DFT results

## rhombohedral SrNiAuCd (#160), in the unit cell of SrNiAuZn
r2SCAN results
remark: without LO-TO splitting
highest Γ-point phonon frequency: 243 cm-1

## cubic Cs₃NaTe (#221)
PBEsol results
remark: without LO-TO splitting
highest Γ-point phonon frequency: 89 cm-1